Calculated properties

* aqueous cleavage of the Sn-O bond of Sn(OH)3-OSn(OH)2CH3 (a cluster model of a tin-oxo resist) by water, 3 further explicit waters, in pure water, hydrolysis: ωB97M-V/C-PCM//B3LYP-D4 (remark: this method missed its lab check; the change with temperature is unreliable; the metal has fewer neighbors than in many solids, so may react far more easily than its film; the metal may hold too few waters; ωB97M-V's barriers on metals are below measured ones; forms with a further bridge, which can be much lower, were left out) log10 of the per-bond transition state theory rate in s⁻¹ at 80 °C in pure H2O 6.8, log10 of the per-bond transition state theory rate in s⁻¹ at 160 °C in pure H2O 7.9
* reaction HfCpN* → HfN* + (Cp)* on Hf/N-terminated HfN(100): r²SCAN+rVV10//rev-vdW-DF2 (remark: the same calculation in rev-vdW-DF2 missed its lab check; the program warned about an electronic state; DFT didn't follow the whole path) activation energy from the adsorbed reactant 0.92 eV
* the reaction MoCp(CO)* → Mo(Cp)* + CO* on Mo(110): optB88-vdW//rev-vdW-DF2 (remark: this method puts whole depositions too far uphill; close to its periodic image, so may depend on the cell's size) ΔE_rxn (species adsorbed separately) 0.50 eV
* triply charged cation [Ga(C3H4N2)2(H2O)4]³⁺ in water, octahedral, singlet, ligand bound by 2 ring N, protonated at ring N ×2; ligand, in any protonation state: imidazole: ωB97M-V/SMD//B3LYP-D4 with 12 explicit outer waters net IAO charge on the outer-sphere waters 0.78 e
* gas-phase dissociation MoCl5(NCO)⁺ (rearranged) → MoCl5 + NCO⁺: ωB97M-V//ωB97X-D3(BJ) (remark: not checked against measurements; far from the other functionals) 0 K dissociation energy 4.19 eV
* elementary step SiHN(CH3)2* + * → N(CH3)2* + SiH* on Si-terminated TaSi2(10-12): r²SCAN+rVV10//rev-vdW-DF2 (remark: the same calculation in rev-vdW-DF2 missed its lab check) activation energy from the adsorbed reactant 0.33 eV
* SnS2 on HfS2 (antiparallel heterobilayer, AbC BaC stacking), sites lettered from the bottom, anions in capitals, strained to a common lattice: HSE06-D3(BJ) on r²SCAN+rVV10 geometries (remark: not checked against measurements; sensitive to the layer spacing, which this method didn't relax) energy measured from that of the AbC AcB stacking sequence 13.53 meV per unit cell
* the reaction CH2CH2OH* → CH2CHOH* + H* on Ir(111): r²SCAN+rVV10//rev-vdW-DF2 (remark: the same calculation in rev-vdW-DF2 missed its lab check) activation energy from the adsorbed reactant 0.67 eV
* RuSi [Pm-3m], freestanding 1.9 nm thick membrane with (100) surface orientation, made, 13 atomic layers, both faces Si-terminated, 300 K, current along [011]: PBEsol + non-self-consistent spin-orbit coupling on rescaled r²SCAN geometries (remark: not checked against measurements) ballistic conductance per unit width at E − E_F = -0.2 eV 13.8 G₀/nm, ballistic conductance per unit width at E − E_F = -0.1 eV 15.1 G₀/nm, ballistic conductance per unit width at E − E_F = +0.1 eV 13.9 G₀/nm, ballistic conductance per unit width at E − E_F = +0.2 eV 12.0 G₀/nm
* freestanding (001)-oriented rutile GeO2 (P42/mnm) film 10 cation layers thick, bare: r²SCAN+rVV10 (remark: not checked against measurements) d_1,2 (cation layers numbered from the surface, mean of both surfaces) 1.051 Å, d_2,3 (cation layers numbered from the surface, mean of both surfaces) 1.692 Å, d_3,4 (cation layers numbered from the surface, mean of both surfaces) 1.306 Å, d_4,5 (cation layers numbered from the surface, mean of both surfaces) 1.529 Å, d_5,6 (cation layers numbered from the surface, mean of both surfaces) 1.361 Å
* CH3CHCH(a) → CH2CHCH(a) + H(a) on CoAl(110)-Al/Co: optB88-vdW//rev-vdW-DF2 (remark: not checked against measurements) ΔE_rxn (species adsorbed separately) 0.01 eV
* amorphous In-Ga-Zn oxide (In:Ga:Zn = 2:1:2), O atom (bonded to 3 In and 1 Ga; 3.02 Å from the defect) at an O vacancy holding one H (charge +1; as H on metal; the missing O was bonded to 3 In and 1 Ga; nearest metals Ga at 1.9 Å, In at 2.2 Å, In at 2.4 Å, In at 2.5 Å and Ga at 3.4 Å): r²SCAN (remark: such values missed their lab check; a learned potential made the glass) electric quadrupole coupling constant C_Q of the O-17 nucleus -2.08 MHz, η_Q 0.29
* GaInO4Zn [P2/m], N atom occupying an O lattice site (NO), Ga and Zn ordered in rows, charge +4, C1 symmetry, local vibrational mode: the highest of 3 found about its light atoms: RPBE at r²SCAN's lattice (remark: its lab check passed, but had no case like this; further local modes may be missing) harmonic wavenumber ν̃ 1073 cm^-1
* amorphous In-Ga-Zn oxide (In:Ga:Zn = 1:3:2), In atom (neighbours O at 2.18, 2.19, 2.20, 2.21, 2.24 and 2.31 Å; nearest metal In at 3.27 Å; 4.57 Å from the defect) at an O vacancy holding two H (charge +1; as one H on metal and a hydroxyl; the missing O was bonded to 2 Ga and 2 Zn; nearest metals Zn at 1.7 Å, Ga at 1.9 Å, Ga at 2.3 Å, Zn at 2.5 Å and Ga at 3.4 Å): LAK on r²SCAN geometries (remark: a learned potential made the glass; it may ionize in a larger cell; this form is never the stable one in HSE06) integrated s spin density within the atom's PAW sphere 0.009 electrons, n_p↑ − n_p↓ within the atomic PAW sphere 0.003 electrons, d-projected spin population within the atomic PAW sphere 0.001 electrons
* t-Hf0.5Zr0.5O2:Ca (P42/nmc) with 3.12% Ca on the cation sublattice and 1.56% charge-compensating V_O on the O sublattice, clamped to the polar phase's (111) plane at -2% biaxial strain, in its own lowest orientation, one quasi-random Zr16Hf15CaO63 cell: r²SCAN+rVV10 (remark: the tetragonal cell is distorted, and is tetragonal only on average) average Bader charge of Ca 1.58 e, average Bader charge of Hf 2.73 e, average Bader charge of Zr 2.69 e, average Bader charge of O -1.36 e
* In-Ga-Zn oxide (amorphous, 3:1:1 metal atomic ratio), O atom (neighbours Zn at 1.95 Å (which has 4 O), Zn at 1.96 Å (4 O), Zn at 1.97 Å (4 O), In at 2.11 Å (6 O); 2.91 Å from the defect) at an O vacancy holding one H (charge +1; as H on metal; the missing O was bonded to 2 In and 2 Zn; nearest metals Zn at 1.8 Å, In at 2.2 Å, Zn at 2.6 Å, In at 3.1 Å and Ga at 3.1 Å): r²SCAN (remark: not checked against measurements; a learned potential made the glass; without the cell's charged background, about 0.2 eV higher per unit of positive charge; with the core hole its sign may differ) initial-state O 1s core-level binding energy shift relative to the O average in the defect-free film 0.15 eV, initial-state O 1s core-level shift (CLS) from the same atom's binding energy in the pristine structure 0.27 eV
* In-Ga-Zn oxide (amorphous, 2:1:1 metal atomic ratio), H atom (neighbours In at 1.86 Å (which has 4 O); nearest O at 2.43 and 2.69 Å) with the most spin in its sphere at interstitial H (charge 0; as H on metal; nearest metals In at 1.9 Å, Ga at 2.5 Å, In at 3.0 Å, Zn at 3.2 Å and In at 3.3 Å): HSE06 on r²SCAN geometries (remark: a learned potential made the glass; the structure isn't a minimum in HSE06; this form is never the stable one in HSE06) ¹H isotropic hyperfine parameter a 855 MHz, smallest-magnitude principal value of the ¹H hyperfine tensor 852 MHz, second-strongest principal hyperfine coupling to the hydrogen-1 nucleus 854 MHz, principal value of A(¹H) with the largest magnitude 858 MHz
* isolated system of one neutral sodium atom and one neutral zirconium atom, lowest electronic state found, relative to the separate atoms: scalar-relativistic PBE0 (remark: not checked against measurements) interaction energy at a separation of 1.8 Å 4.019 eV, interaction energy at a separation of 2 Å 1.915 eV, interaction energy at a separation of 2.2 Å 0.761 eV, interaction energy at a separation of 2.4 Å 0.069 eV, interaction energy at a separation of 2.6 Å -0.342 eV, interaction energy at a separation of 2.8 Å -0.565 eV
* polar orthorhombic (Pca21) HfO2 with Ca on 3.12% of the cation sites and compensating vacancies on 1.56% of the O sites, (111) film at +3% biaxial strain, one quasi-random Hf31CaO63 cell, uniform polarization reversal with the polar and spacer layers swapping roles: HSE06 on r²SCAN+rVV10 geometries (remark: not checked against measurements; may be too low, as this method's own top may lie elsewhere; another path to the same state is lower) ΔE_sw (switching barrier) 19.7 meV per formula unit
* wurtzite GaN with Sc on 50% of the cation sites, (0001) film at -3% biaxial strain, one quasi-random Ga24Sc24N48 cell, uniform polarization reversal through the layered hexagonal structure: PBEsol (remark: not checked against measurements) ΔE_sw (switching barrier) 346.2 meV per formula unit, energy of the switched state referenced to the as-built state, dopants staying on the same sites 0.6 meV per formula unit
* clean (010) facet of β-Ga2O3, ligand transfer O* + COCl2 → O-COCl* + Cl*, which hands Cl to a top Ga atom (originally bonded to 3 O), 1.37 nm² cell: r²SCAN+rVV10 (remark: not checked against measurements; the surface is metastable, as it has a lower form) ΔE_ads before reaction (negative if bound) -1.02 eV, reaction energy with the separated reactants as the zero of energy -3.01 eV, energy of reaction at the most stable site found, referenced to the separated reactants -3.81 eV
* bond cleavage in gaseous WF2Cl⁻ yielding WF2⁻ and a neutral Cl atom: ωB97M-V//ωB97X-D3(BJ) (remark: not checked against measurements; a ground state's spin is unsure) 0 K dissociation energy 4.22 eV
* gas-phase reaction MoF6 + N2H4 → Mo(NH2NH)F5 + HF: transition-state theory with Eckart tunneling on PW6B95-D3(BJ)//ωB97X-D3(BJ) (remark: the same calculation in ωB97M-V missed its lab check on rates) log10 k_HPL at 100 °C (k in cm³/molecule/s) -17.6, log10 k_HPL at 200 °C (k in cm³/molecule/s) -16.8, log10 k_HPL at 300 °C (k in cm³/molecule/s) -16.3, log10 k_HPL at 400 °C (k in cm³/molecule/s) -15.9
* HfO4Si [I4_1/amd], Ge atom occupying a Hf lattice site (GeHf): r²SCAN with HSE06 band edges + a polaron self-interaction correction (remark: the host's gap may be too narrow) (0/+) thermodynamic transition level above the valence band edge 1.00 eV, (0/+) thermodynamic transition level below the conduction band edge 6.24 eV